First-principles data

- Br2Ca3Cu2O4 (No. 139), chlorine dopant on a bromine site (ClBr), 10% Cl: r2SCAN+D3(BJ) lattice constant a 3.829 Å, cell parameter along the c axis 23.25 Å, average nearest-neighbor distance at the 5-coordinate dopant site 2.918 Å, relative change in mean atomic volume -0.754 %
- Mg4In3Ga2 (C2/m): r2SCAN meta-GGA lattice constant a 9.638 Å, unit cell dimension b 4.469 Å, cell parameter along the c axis 9.448 Å
- Zr8In2C3N3 (P-3m1): r2SCAN meta-GGA lattice constant a 3.323 Å, cell parameter along the c axis 25.51 Å
- TaMoS3Se (R3m), Te substituting for Se, 1 in 4: r2SCAN+D3(BJ) lattice constant a 3.295 Å, cell parameter along the c axis 37.11 Å, average nearest-neighbor distance at the 3-coordinate dopant site 2.705 Å, relative change in mean atomic volume 1.539 %
- Al3Fe (No. 136): r2SCAN meta-GGA lattice constant a 6.235 Å, cell parameter along the c axis 6.255 Å, mass per unit volume 3.736 g/cm³, mean NN distance 2.348 Å, minimum nearest-neighbour distance 2.344 Å; vs observed: Al3Fe (C2/m): density 3.89 g/cm³
- CoW (No. 2): r2SCAN meta-GGA lattice constant a 2.639 Å, unit cell dimension b 4.265 Å, cell parameter along the c axis 4.553 Å, mass per unit volume 15.73 g/cm³, mean NN distance 2.574 Å, mean Co–neighbor distance (12 nearest neighbors) 2.621 Å
- BaOSZn (No. 29): r2SCAN meta-GGA lattice constant a 6.295 Å, unit cell dimension b 8.906 Å, cell parameter along the c axis 6.024 Å
- MoCu3Te4 (P-43m), Se substituting for Te, 1 in 16: r2SCAN meta-GGA lattice constant a 5.877 Å, average nearest-neighbor distance at the 4-coordinate dopant site 2.428 Å, relative change in mean atomic volume -0.839 %